In4GaAs3Sb2 in R3m / SOGGA / formation energy: -0.1 eV per atom